First-principles data

At the r2SCAN+rVV10 level, RbHfH2Cl8 [P-1] shows a hole mass within layers of 8.7 m_e, a hole density of states mass of 7.4 m_e, an effective density of valence states at 300 K of 5.1e+20 per cm³, a distance to the next valence band of its spin of 0.09 eV and a distance to the valence top of the other spin of 0.10 eV.
At the r2SCAN+rVV10 level, CuCr2O7·2H2O [P21/c] shows a hole mass within layers of 14 m_e, a hole density of states mass of 8.3 m_e, an effective density of valence states at 300 K of 6.1e+20 per cm³, a distance to the next valence band of its spin of 0.00 eV and a distance to the valence top of the other spin of 0.33 eV.
At the r2SCAN+rVV10 level, GdScBr6 [C2] shows a hole mass within layers of 4.1 m_e, a hole density of states mass of 1.8 m_e, an effective density of valence states at 300 K of 5.9e+19 per cm³, a distance to the next valence band of its spin of 0.09 eV and a distance to the valence top of the other spin of 0.09 eV.
At the r2SCAN+rVV10 level, PaSe2BrCl [P-1] shows a hole mass within layers of 3.0 m_e, a hole density of states mass of 4.9 m_e, an effective density of valence states at 300 K of 2.7e+20 per cm³, a distance to the next valence band of its spin of 0.35 eV and a distance to the valence top of the other spin of 1.53 eV.
According to r2SCAN+U+rVV10, alpha-VTeO4 has a hole mass within layers of 4.1 m_e, a hole density of states mass of 6.8 m_e, an effective density of valence states at 300 K of 4.4e+20 per cm³, a distance to the next valence band of its spin of 0.00 eV and a distance to the valence top of the other spin of 1.64 eV.
According to r2SCAN+rVV10, SrPuO2(TeO3)2 [C2/m] has a hole mass within layers of 15 m_e, a hole density of states mass of 11 m_e, an effective density of valence states at 300 K of 9.4e+20 per cm³, a distance to the next valence band of its spin of 0.15 eV and a distance to the valence top of the other spin of 0.38 eV.
At the r2SCAN+U+rVV10 level, Pb2Mn3O8 [C2/m] shows a hole mass within layers of 2.9 m_e, a hole density of states mass of 2.2 m_e, an effective density of valence states at 300 K of 8.3e+19 per cm³, a distance to the next valence band of its spin of 0.31 eV and a distance to the valence top of the other spin of 0.02 eV.
At the r2SCAN+U+rVV10 level, MnFeCl6 [C2/m] shows a hole mass within layers of 1.0 m_e, a hole density of states mass of 2.2 m_e, an effective density of valence states at 300 K of 8.2e+19 per cm³, a distance to the next valence band of its spin of 0.37 eV and a distance to the valence top of the other spin of 0.17 eV.
At the r2SCAN+rVV10 level, Cu(NO3)2 [P-1] shows a hole mass within layers of 3.5 m_e, a hole density of states mass of 3.6 m_e, an effective density of valence states at 300 K of 1.7e+20 per cm³, a distance to the next valence band of its spin of 0.98 eV and a distance to the valence top of the other spin of 0.34 eV.
At the r2SCAN+U+rVV10 level, Co(HSeO3)2·2H2O [P21/c] shows a hole mass within layers of 16 m_e, a hole density of states mass of 6.8 m_e, an effective density of valence states at 300 K of 4.5e+20 per cm³, a distance to the next valence band of its spin of 0.00 eV and a distance to the valence top of the other spin of 0.22 eV.
According to r2SCAN+rVV10, VSeBr [C2/m] has a hole mass within layers of 3.8 m_e, a hole density of states mass of 3.2 m_e, an effective density of valence states at 300 K of 1.5e+20 per cm³, a distance to the next valence band of its spin of 0.38 eV and a distance to the valence top of the other spin of 0.95 eV.
According to r2SCAN+rVV10, Mg2ScCl6 [P-1] has a hole mass within layers of 6.9 m_e, a hole density of states mass of 5.2 m_e, an effective density of valence states at 300 K of 3e+20 per cm³ and a distance to the next valence band of its spin of 0.45 eV.
According to r2SCAN+rVV10, CuCd2Cl6 [C2/m] has a hole mass within layers of 1.4 m_e, a hole density of states mass of 2.4 m_e, an effective density of valence states at 300 K of 9.4e+19 per cm³, a distance to the next valence band of its spin of 0.99 eV and a distance to the valence top of the other spin of 0.42 eV.
According to r2SCAN+U+rVV10, V3OF11 [P1] has a hole mass within layers of 5.6 m_e, a hole density of states mass of 7.8 m_e, an effective density of valence states at 300 K of 5.5e+20 per cm³, a distance to the next valence band of its spin of 0.00 eV and a distance to the valence top of the other spin of 0.22 eV.
According to r2SCAN+U+rVV10, krautite (MnHAsO4·H2O) has a hole mass within layers of 1.9 m_e, a hole density of states mass of 4.5 m_e, an effective density of valence states at 300 K of 2.4e+20 per cm³, a distance to the next valence band of its spin of 0.00 eV and a distance to the valence top of the other spin of 0.05 eV.
At the r2SCAN+U+rVV10 level, V3SeI3Br4 [P1] shows a hole mass within layers of 1.1 m_e, a hole density of states mass of 3.1 m_e, an effective density of valence states at 300 K of 1.4e+20 per cm³, a distance to the next valence band of its spin of 0.10 eV and a distance to the valence top of the other spin of 0.16 eV.
At the r2SCAN+U+rVV10 level, TlVI4 [P-1] shows a hole mass within layers of 0.59 m_e, a hole density of states mass of 1.0 m_e, an effective density of valence states at 300 K of 2.6e+19 per cm³, a distance to the next valence band of its spin of 0.28 eV and a distance to the valence top of the other spin of 0.06 eV.
According to r2SCAN+rVV10, KHfH2Cl8 [P-1] has a hole mass within layers of 8.2 m_e, a hole density of states mass of 9.7 m_e, an effective density of valence states at 300 K of 7.6e+20 per cm³, a distance to the next valence band of its spin of 0.05 eV and a distance to the valence top of the other spin of 0.03 eV.
At the r2SCAN+rVV10 level, CuAmCl6 [C2/m] shows a hole mass within layers of 1.8 m_e, a hole density of states mass of 4.1 m_e, an effective density of valence states at 300 K of 2e+20 per cm³, a distance to the next valence band of its spin of 0.35 eV and a distance to the valence top of the other spin of 0.29 eV.
At the r2SCAN+rVV10 level, GdIrBr6 [C2] shows a hole mass within layers of 3.1 m_e, a hole density of states mass of 3.4 m_e, an effective density of valence states at 300 K of 1.5e+20 per cm³, a distance to the next valence band of its spin of 0.19 eV and a distance to the valence top of the other spin of 0.03 eV.
At the r2SCAN+U+rVV10 level, BiCrBr6 [C2] shows a hole mass within layers of 3.0 m_e, a hole density of states mass of 3.2 m_e, an effective density of valence states at 300 K of 1.5e+20 per cm³, a distance to the next valence band of its spin of 0.40 eV and a distance to the valence top of the other spin of 0.18 eV.
According to r2SCAN+rVV10, PaTeI2 [Cm] has a hole mass within layers of 1.1 m_e, a hole density of states mass of 2.1 m_e, an effective density of valence states at 300 K of 7.8e+19 per cm³, a distance to the next valence band of its spin of 0.99 eV and a distance to the valence top of the other spin of 0.56 eV.
According to r2SCAN+rVV10, BiCu3O2(SeO3)2Cl [Pmmn] has a hole mass within layers of 1.6 m_e, a hole density of states mass of 1.9 m_e, an effective density of valence states at 300 K of 6.6e+19 per cm³, a distance to the next valence band of its spin of 0.20 eV and a distance to the valence top of the other spin of 0.08 eV.
At the r2SCAN+rVV10 level, V2P4S13 [P-1] shows a hole mass within layers of 6.3 m_e, a hole density of states mass of 5.4 m_e, an effective density of valence states at 300 K of 3.2e+20 per cm³, a distance to the next valence band of its spin of 0.08 eV and a distance to the valence top of the other spin of 0.02 eV.
At the r2SCAN+rVV10 level, NbP2S6 [P1] shows a hole mass within layers of 4.8 m_e, a hole density of states mass of 6.6 m_e, an effective density of valence states at 300 K of 4.3e+20 per cm³, a distance to the next valence band of its spin of 0.94 eV and a distance to the valence top of the other spin of 0.95 eV.
According to r2SCAN+rVV10, PtVSe4 [Cm] has a hole mass within layers of 1.5 m_e, a hole density of states mass of 1.2 m_e, an effective density of valence states at 300 K of 3.3e+19 per cm³, a distance to the next valence band of its spin of 0.29 eV and a distance to the valence top of the other spin of 0.12 eV.
According to r2SCAN+U+rVV10, C4H8CoO7 [P-1] has a hole mass within layers of 23 m_e, a hole density of states mass of 12 m_e, an effective density of valence states at 300 K of 1e+21 per cm³, a distance to the next valence band of its spin of 0.14 eV and a distance to the valence top of the other spin of 0.15 eV.
At the r2SCAN+rVV10 level, C4H13N3NiO6V2 [P-1] shows a hole mass within layers of 28 m_e, a hole density of states mass of 7.8 m_e, an effective density of valence states at 300 K of 5.5e+20 per cm³, a distance to the next valence band of its spin of 0.03 eV and a distance to the valence top of the other spin of 0.52 eV.
At the r2SCAN+U+rVV10 level, GdCrI6 [C2] shows a hole mass within layers of 2.4 m_e, a hole density of states mass of 1.5 m_e, an effective density of valence states at 300 K of 4.7e+19 per cm³, a distance to the next valence band of its spin of 0.01 eV and a distance to the valence top of the other spin of 0.11 eV.
According to r2SCAN+rVV10, Tl2IrBr2F4 [C2/m] has a hole mass within layers of 1.3 m_e, a hole density of states mass of 2.7 m_e, an effective density of valence states at 300 K of 1.1e+20 per cm³, a distance to the next valence band of its spin of 0.12 eV and a distance to the valence top of the other spin of 0.15 eV.
According to r2SCAN+rVV10, Eu(NO3)3 [P21/c] has a hole mass within layers of 4.2 m_e, a hole density of states mass of 9.9 m_e, an effective density of valence states at 300 K of 7.8e+20 per cm³, a distance to the next valence band of its spin of 0.00 eV and a distance to the valence top of the other spin of 0.32 eV.
According to r2SCAN+rVV10, CrPSe3 [P21/m] has a hole mass within layers of 1.1 m_e, a hole density of states mass of 2.1 m_e, an effective density of valence states at 300 K of 7.6e+19 per cm³, a distance to the next valence band of its spin of 0.24 eV and a distance to the valence top of the other spin of 0.25 eV.